We ran r²SCAN+rVV10 on the band of the bend of OH bonded to Si (2 modes per cell) at the reacting site after the step Hf-O-H* + GaMe3 → Hf-O-GaMe2* + CH4 (earlier: HfCl4 binds at O-H and loses Cl as HCl, then H2O replaces the grafted group's Cl with OH, releasing HCl (three times)) on alpha-cristobalite SiO$_2$ (101) surface carrying 4.9 × 10¹⁴ single silanols/cm² (in-plane cell area of 1.6 nm²) (remark: not checked against measurements; the product may have lower forms) and found that its integrated IR absorption intensity per cell, polarised along the surface normal is 200 km/mol.
We ran r²SCAN+rVV10 on the band of the antisymmetric In-C stretch of CH3 bonded to In (one mode per cell) at the reacting site after the step InMe3 → InMe2* + Me* on Ru(0001) (clean) (in-plane cell area of 1.0 nm²) (remark: not checked against measurements; the product may have lower forms) and found that its integrated IR absorption intensity per cell, polarised along the surface normal is 0.0 km/mol.
We ran LAK with a full core hole on r²SCAN geometries on an O atom (of a hydroxyl; neighbours Ga at 1.93 Å (which has 4 O), Zn at 2.13 Å (4 O), Zn at 2.19 Å (4 O); H at 0.993 Å; 0.99 Å from the defect) at interstitial H (charge +1; as a hydroxyl; nearest metals Zn at 2.4 Å, Ga at 2.5 Å, Zn at 2.6 Å, Ga at 2.6 Å and Zn at 2.8 Å) in amorphous Ga-Zn oxide (Ga:Zn = 1:5) (1 eV broadening, energy scale calibrated to ZnO's measured peak) (remark: such values missed their lab check; a learned potential made the glass) and found that its O K-edge absorption threshold (taken at a cross-section of 0.25 Mb) is 534.24 eV, its absorption-weighted mean photon energy ⟨E⟩ at the O K edge from 528 to 548 eV is 539.31 eV, its X-ray absorption peak energy E$_p$ (O K edge, 1st of 2 peaks) is 538.8 eV and its O K-edge NEXAFS peak energy (2nd peak out of 2) is 546.7 eV.
When an O atom (bonded to 2 In, 1 Ga and 1 Zn; 2.82 Å from the defect) at interstitial H (charge -1; as a hydroxyl; nearest metals Ga at 2.3 Å, Zn at 2.5 Å, In at 2.6 Å, In at 2.8 Å and Zn at 2.8 Å) in amorphous In-Ga-Zn oxide (In:Ga:Zn = 3:1:2) is calculated with r²SCAN (remark: not checked against measurements; a learned potential made the glass; it may ionize in a larger cell; metals trap two of the electrons, and in HSE06 such forms are almost never as stable as charge +1; without the cell's charged background, about 0.2 eV higher per unit of positive charge; with the core hole its sign may differ), the ΔE$_B$(O 1s, initial state) with respect to the pristine-film O average is -0.04 eV and the defect-induced initial-state shift in the O 1s binding energy of the same atom is 0.14 eV.
We ran binary-encounter-Bethe (BEB) theory on Hartree-Fock orbitals with an ωB97M-V threshold on gaseous CrBr (name: chromium monobromide) (remark: not checked against measurements) and found that its incident electron energy at maximum ionization cross section is 65 eV.
When Al$_3$Nb (#139) (D0₂₂, uniaxial deformation normal to (110) with the transverse lattice clamped) is calculated with r²SCAN, the length of the most stretched Nb–Al bond at 15% tensile strain is 3.116 angstrom, the length of the most stretched Nb–Al bond at 18% tensile strain is 3.197 angstrom, the length of the most stretched Nb–Al bond at 21% tensile strain is 3.279 angstrom, the length of the most stretched Nb–Al bond at 24% tensile strain is 3.360 angstrom and the length of the most stretched Nb–Al bond at 27% tensile strain is 3.441 angstrom.
When Al on Zr's site next to W on Hf's site in HfZrO4 (Pc) (an ordered alloy, in its lowest form at each charge) is calculated with HSE06 (remark: its two charges lie on unlike sites or axes; not checked against measurements), the charge-state transition level (+/0) referenced to the VBM is 3.35 eV, the pressure coefficient of the energy separation from the VBM up to the (+1/0) level is -7 meV/GPa and the shift per unit pressure of the (+1/0) trap depth measured from the conduction band edge, E$_C$ − E$_T$ is 18 meV/GPa.
When rs-AlN with 8.33 cation% Ga and 8.33 cation% La (fully relaxed Al$_{40}$Ga$_4$La$_4$N$_{48}$ supercell, one special quasi-random structure) is calculated with PBEsol (remark: not checked against measurements), the lattice parameter a is 4.210 angstrom.